DFT results

formula & symmetry & method & QP energy gap at the vertex-corrected QSGW level [eV] & E$_g$^dir (QSGW + vertex) [eV] & measured \\
\hline
wolframite indium tantalate & - & QSGW with the vertex & 6.54 & 6.74 & - \\
tetragonal silver indium sulfide & - & QSGW with the vertex & 1.85 & 1.85 & band gap = 1.9 eV (chalcopyrite) \\
C$_3$H$_8$S$_2$ & P2$_1$/c & QSGW with the vertex & 7.32 & 7.37 & - \\
PKU-5 (Al4B6O15) & - & QSGW with the vertex & 10.33 & 10.56 & - \\
Na2AuBi & Cmcm & QSGW with the vertex & 0.94 & 0.96 & - \\
CsSc$_5$Se$_8$ & C2/m & QSGW with the vertex & 2.50 & 2.66 & - \\
ordered MgSe$_{0.5}$S$_{0.5}$ & P-4m2 & QSGW with the vertex & 4.97 & 4.97 & - \\
Os$_2$Ge$_3$ & P-4c2 & QSGW with the vertex & 0.81 & 0.81 & - \\